We ran HSE06 on the (110) surface of LiVSi2O6 [C2/c] (12.5 Å film) and found that its largest spin moment on one atom is 1.613 μB.